Relaxed structures from a DFT study of AlF2 adsorbed on Rh(100)

They can include metastable forms and reference structures, such as a clean host or a free molecule. Learned potentials proposed many of the starting structures, and made any amorphous part.

A slab (AlF2Rh80), relaxed in rev-vdW-DF2 with the first 48 atoms held:
83
Lattice="10.7803 0 0 0 10.7803 0 0 0 25" pbc="T T F"
Rh 0 0 6
Rh 2.695 0 6
Rh 5.39 0 6
Rh 8.085 0 6
Rh 0 2.695 6
Rh 2.695 2.695 6
Rh 5.39 2.695 6
Rh 8.085 2.695 6
Rh 0 5.39 6
Rh 2.695 5.39 6
Rh 5.39 5.39 6
Rh 8.085 5.39 6
Rh 0 8.085 6
Rh 2.695 8.085 6
Rh 5.39 8.085 6
Rh 8.085 8.085 6
Rh 1.347 1.347 7.906
Rh 4.043 1.347 7.906
Rh 6.738 1.347 7.906
Rh 9.433 1.347 7.906
Rh 1.347 4.043 7.906
Rh 4.043 4.043 7.906
Rh 6.738 4.043 7.906
Rh 9.433 4.043 7.906
Rh 1.347 6.738 7.906
Rh 4.043 6.738 7.906
Rh 6.738 6.738 7.906
Rh 9.433 6.738 7.906
Rh 1.347 9.433 7.906
Rh 4.043 9.433 7.906
Rh 6.738 9.433 7.906
Rh 9.433 9.433 7.906
Rh 0 0 9.811
Rh 2.695 0 9.811
Rh 5.39 0 9.811
Rh 8.085 0 9.811
Rh 0 2.695 9.811
Rh 2.695 2.695 9.811
Rh 5.39 2.695 9.811
Rh 8.085 2.695 9.811
Rh 0 5.39 9.811
Rh 2.695 5.39 9.811
Rh 5.39 5.39 9.811
Rh 8.085 5.39 9.811
Rh 0 8.085 9.811
Rh 2.695 8.085 9.811
Rh 5.39 8.085 9.811
Rh 8.085 8.085 9.811
Rh 1.35 1.346 11.736
Rh 9.436 1.349 11.731
Rh 4.046 1.352 11.743
Rh 6.734 1.351 11.735
Rh 1.348 4.042 11.732
Rh 4.048 4.037 11.737
Rh 6.733 4.04 11.743
Rh 9.437 4.05 11.726
Rh 1.346 6.739 11.73
Rh 4.043 6.738 11.733
Rh 6.739 6.736 11.737
Rh 9.43 6.74 11.737
Rh 1.345 9.436 11.736
Rh 4.035 9.428 11.726
Rh 6.736 9.429 11.732
Rh 9.439 9.427 11.73
Rh 8.083 0.003 13.55
Rh 2.677 2.699 13.554
Rh 5.362 2.723 13.613
Rh 8.087 2.681 13.565
Rh 10.775 2.699 13.556
Rh 2.693 5.392 13.555
Rh 5.386 5.407 13.554
Rh 8.087 5.383 13.56
Rh 10.779 5.39 13.556
Rh 0.001 8.085 13.557
Rh 2.695 8.087 13.556
Rh 5.386 8.091 13.557
Rh 8.088 8.082 13.559
Rh 0.003 10.778 13.558
Rh 2.702 10.779 13.559
Rh 5.405 10.779 13.565
Al 6.872 1.204 15.464
F 5.703 2.393 15.92
F 7.542 0.533 16.833

A slab (AlF2Rh80), relaxed in rev-vdW-DF2 with the first 48 atoms held:
83
Lattice="10.7803 0 0 0 10.7803 0 0 0 25" pbc="T T F"
Rh 0 0 6
Rh 2.695 0 6
Rh 5.39 0 6
Rh 8.085 0 6
Rh 0 2.695 6
Rh 2.695 2.695 6
Rh 5.39 2.695 6
Rh 8.085 2.695 6
Rh 0 5.39 6
Rh 2.695 5.39 6
Rh 5.39 5.39 6
Rh 8.085 5.39 6
Rh 0 8.085 6
Rh 2.695 8.085 6
Rh 5.39 8.085 6
Rh 8.085 8.085 6
Rh 1.347 1.347 7.906
Rh 4.043 1.347 7.906
Rh 6.738 1.347 7.906
Rh 9.433 1.347 7.906
Rh 1.347 4.043 7.906
Rh 4.043 4.043 7.906
Rh 6.738 4.043 7.906
Rh 9.433 4.043 7.906
Rh 1.347 6.738 7.906
Rh 4.043 6.738 7.906
Rh 6.738 6.738 7.906
Rh 9.433 6.738 7.906
Rh 1.347 9.433 7.906
Rh 4.043 9.433 7.906
Rh 6.738 9.433 7.906
Rh 9.433 9.433 7.906
Rh 0 0 9.811
Rh 2.695 0 9.811
Rh 5.39 0 9.811
Rh 8.085 0 9.811
Rh 0 2.695 9.811
Rh 2.695 2.695 9.811
Rh 5.39 2.695 9.811
Rh 8.085 2.695 9.811
Rh 0 5.39 9.811
Rh 2.695 5.39 9.811
Rh 5.39 5.39 9.811
Rh 8.085 5.39 9.811
Rh 0 8.085 9.811
Rh 2.695 8.085 9.811
Rh 5.39 8.085 9.811
Rh 8.085 8.085 9.811
Rh 1.348 1.348 11.733
Rh 9.437 1.34 11.727
Rh 4.048 1.353 11.737
Rh 6.733 1.351 11.743
Rh 1.35 4.043 11.736
Rh 4.046 4.038 11.743
Rh 6.734 4.039 11.735
Rh 9.436 4.041 11.732
Rh 1.346 6.735 11.737
Rh 4.035 6.742 11.726
Rh 6.736 6.741 11.732
Rh 9.439 6.744 11.73
Rh 1.346 9.431 11.73
Rh 4.043 9.433 11.733
Rh 6.739 9.435 11.736
Rh 9.43 9.431 11.737
Rh 8.087 0.007 13.56
Rh 10.779 0 13.556
Rh 2.678 2.691 13.554
Rh 5.362 2.667 13.614
Rh 8.087 2.71 13.566
Rh 10.775 2.691 13.557
Rh 0.004 5.393 13.559
Rh 2.702 5.392 13.56
Rh 5.404 5.391 13.566
Rh 8.083 5.387 13.551
Rh 0.001 8.086 13.557
Rh 2.696 8.084 13.556
Rh 5.386 8.079 13.557
Rh 8.088 8.089 13.559
Rh 2.693 10.779 13.555
Rh 5.386 10.763 13.554
Al 6.87 4.183 15.463
F 5.7 2.994 15.92
F 7.533 4.859 16.833

A slab (AlF2Rh80), relaxed in rev-vdW-DF2 with the first 48 atoms held:
83
Lattice="10.7803 0 0 0 10.7803 0 0 0 25" pbc="T T F"
Rh 0 0 6
Rh 2.695 0 6
Rh 5.39 0 6
Rh 8.085 0 6
Rh 0 2.695 6
Rh 2.695 2.695 6
Rh 5.39 2.695 6
Rh 8.085 2.695 6
Rh 0 5.39 6
Rh 2.695 5.39 6
Rh 5.39 5.39 6
Rh 8.085 5.39 6
Rh 0 8.085 6
Rh 2.695 8.085 6
Rh 5.39 8.085 6
Rh 8.085 8.085 6
Rh 1.347 1.347 7.906
Rh 4.043 1.347 7.906
Rh 6.738 1.347 7.906
Rh 9.433 1.347 7.906
Rh 1.347 4.043 7.906
Rh 4.043 4.043 7.906
Rh 6.738 4.043 7.906
Rh 9.433 4.043 7.906
Rh 1.347 6.738 7.906
Rh 4.043 6.738 7.906
Rh 6.738 6.738 7.906
Rh 9.433 6.738 7.906
Rh 1.347 9.433 7.906
Rh 4.043 9.433 7.906
Rh 6.738 9.433 7.906
Rh 9.433 9.433 7.906
Rh 0 0 9.811
Rh 2.695 0 9.811
Rh 5.39 0 9.811
Rh 8.085 0 9.811
Rh 0 2.695 9.811
Rh 2.695 2.695 9.811
Rh 5.39 2.695 9.811
Rh 8.085 2.695 9.811
Rh 0 5.39 9.811
Rh 2.695 5.39 9.811
Rh 5.39 5.39 9.811
Rh 8.085 5.39 9.811
Rh 0 8.085 9.811
Rh 2.695 8.085 9.811
Rh 5.39 8.085 9.811
Rh 8.085 8.085 9.811
Rh 1.345 1.347 11.736
Rh 4.039 1.349 11.732
Rh 6.741 1.351 11.735
Rh 9.429 1.352 11.743
Rh 1.347 4.042 11.732
Rh 6.742 4.039 11.743
Rh 9.427 4.037 11.737
Rh 4.038 4.051 11.726
Rh 1.349 6.739 11.73
Rh 4.045 6.74 11.737
Rh 6.737 6.736 11.736
Rh 9.432 6.738 11.732
Rh 1.35 9.436 11.737
Rh 4.036 9.427 11.73
Rh 6.74 9.429 11.732
Rh 9.441 9.428 11.727
Rh 5.393 0.003 13.551
Rh 0.018 2.699 13.554
Rh 2.701 2.699 13.557
Rh 5.389 2.681 13.565
Rh 8.114 2.724 13.614
Rh 0.002 5.392 13.555
Rh 2.697 5.39 13.556
Rh 5.388 5.383 13.56
Rh 8.089 5.408 13.554
Rh 0 8.087 13.556
Rh 2.694 8.085 13.558
Rh 5.388 8.082 13.559
Rh 8.089 8.091 13.557
Rh 2.691 10.778 13.559
Rh 8.071 10.779 13.566
Rh 10.773 10.779 13.56
Al 6.601 1.211 15.462
F 7.779 2.395 15.916
F 5.938 0.542 16.836

A slab (AlF2Rh80), relaxed in rev-vdW-DF2 with the first 48 atoms held:
83
Lattice="10.7803 0 0 0 10.7803 0 0 0 25" pbc="T T F"
Rh 0 0 6
Rh 2.695 0 6
Rh 5.39 0 6
Rh 8.085 0 6
Rh 0 2.695 6
Rh 2.695 2.695 6
Rh 5.39 2.695 6
Rh 8.085 2.695 6
Rh 0 5.39 6
Rh 2.695 5.39 6
Rh 5.39 5.39 6
Rh 8.085 5.39 6
Rh 0 8.085 6
Rh 2.695 8.085 6
Rh 5.39 8.085 6
Rh 8.085 8.085 6
Rh 1.347 1.347 7.906
Rh 4.043 1.347 7.906
Rh 6.738 1.347 7.906
Rh 9.433 1.347 7.906
Rh 1.347 4.043 7.906
Rh 4.043 4.043 7.906
Rh 6.738 4.043 7.906
Rh 9.433 4.043 7.906
Rh 1.347 6.738 7.906
Rh 4.043 6.738 7.906
Rh 6.738 6.738 7.906
Rh 9.433 6.738 7.906
Rh 1.347 9.433 7.906
Rh 4.043 9.433 7.906
Rh 6.738 9.433 7.906
Rh 9.433 9.433 7.906
Rh 0 0 9.811
Rh 2.695 0 9.811
Rh 5.39 0 9.811
Rh 8.085 0 9.811
Rh 0 2.695 9.811
Rh 2.695 2.695 9.811
Rh 5.39 2.695 9.811
Rh 8.085 2.695 9.811
Rh 0 5.39 9.811
Rh 2.695 5.39 9.811
Rh 5.39 5.39 9.811
Rh 8.085 5.39 9.811
Rh 0 8.085 9.811
Rh 2.695 8.085 9.811
Rh 5.39 8.085 9.811
Rh 8.085 8.085 9.811
Rh 4.035 1.343 11.727
Rh 6.736 1.344 11.732
Rh 9.439 1.341 11.73
Rh 1.346 1.35 11.737
Rh 1.35 4.042 11.736
Rh 4.046 4.047 11.743
Rh 6.734 4.046 11.735
Rh 9.436 4.044 11.732
Rh 1.348 6.737 11.733
Rh 4.048 6.732 11.737
Rh 6.733 6.734 11.743
Rh 9.437 6.745 11.727
Rh 1.346 9.434 11.73
Rh 4.043 9.433 11.733
Rh 6.739 9.431 11.736
Rh 9.43 9.435 11.737
Rh 0.001 -0.001 13.557
Rh 2.696 0.002 13.556
Rh 5.386 0.006 13.557
Rh 0.004 2.693 13.559
Rh 2.702 2.693 13.56
Rh 5.405 2.694 13.566
Rh 8.083 2.697 13.551
Rh 2.678 5.394 13.554
Rh 5.362 5.419 13.613
Rh 8.087 5.376 13.566
Rh 10.775 5.394 13.557
Rh 2.693 8.087 13.555
Rh 5.386 8.103 13.554
Rh 8.087 8.078 13.56
Rh 10.779 8.085 13.556
Rh 8.088 10.777 13.559
Al 6.876 3.908 15.463
F 5.694 5.085 15.92
F 7.546 3.24 16.833

A slab (AlF2Rh80), relaxed in rev-vdW-DF2 with the first 48 atoms held:
83
Lattice="10.7803 0 0 0 10.7803 0 0 0 25" pbc="T T F"
Rh 0 0 6
Rh 2.695 0 6
Rh 5.39 0 6
Rh 8.085 0 6
Rh 0 2.695 6
Rh 2.695 2.695 6
Rh 5.39 2.695 6
Rh 8.085 2.695 6
Rh 0 5.39 6
Rh 2.695 5.39 6
Rh 5.39 5.39 6
Rh 8.085 5.39 6
Rh 0 8.085 6
Rh 2.695 8.085 6
Rh 5.39 8.085 6
Rh 8.085 8.085 6
Rh 1.347 1.347 7.906
Rh 4.043 1.347 7.906
Rh 6.738 1.347 7.906
Rh 9.433 1.347 7.906
Rh 1.347 4.043 7.906
Rh 4.043 4.043 7.906
Rh 6.738 4.043 7.906
Rh 9.433 4.043 7.906
Rh 1.347 6.738 7.906
Rh 4.043 6.738 7.906
Rh 6.738 6.738 7.906
Rh 9.433 6.738 7.906
Rh 1.347 9.433 7.906
Rh 4.043 9.433 7.906
Rh 6.738 9.433 7.906
Rh 9.433 9.433 7.906
Rh 0 0 9.811
Rh 2.695 0 9.811
Rh 5.39 0 9.811
Rh 8.085 0 9.811
Rh 0 2.695 9.811
Rh 2.695 2.695 9.811
Rh 5.39 2.695 9.811
Rh 8.085 2.695 9.811
Rh 0 5.39 9.811
Rh 2.695 5.39 9.811
Rh 5.39 5.39 9.811
Rh 8.085 5.39 9.811
Rh 0 8.085 9.811
Rh 2.695 8.085 9.811
Rh 5.39 8.085 9.811
Rh 8.085 8.085 9.811
Rh 4.043 1.344 11.739
Rh 1.357 1.356 11.727
Rh 6.728 1.355 11.728
Rh 9.433 1.351 11.736
Rh 1.346 4.041 11.735
Rh 4.043 4.04 11.731
Rh 6.739 4.041 11.735
Rh 9.433 4.041 11.738
Rh 1.342 6.74 11.736
Rh 4.043 6.737 11.729
Rh 6.743 6.74 11.736
Rh 9.433 6.736 11.742
Rh 1.349 9.425 11.734
Rh 4.043 9.435 11.733
Rh 6.737 9.425 11.734
Rh 9.433 9.425 11.739
Rh 2.693 0.001 13.56
Rh 5.392 0.001 13.56
Rh 0.005 2.691 13.561
Rh 2.698 2.695 13.558
Rh 5.388 2.695 13.558
Rh 8.08 2.691 13.561
Rh 0.002 5.383 13.558
Rh 2.696 5.39 13.556
Rh 5.389 5.39 13.556
Rh 8.083 5.383 13.558
Rh 0.035 8.079 13.58
Rh 2.709 8.082 13.556
Rh 5.376 8.082 13.556
Rh 8.05 8.079 13.58
Rh 8.087 10.773 13.553
Rh 10.779 10.773 13.552
Al 9.433 10.04 15.555
F 9.438 8.358 15.889
F 9.429 0.172 16.945
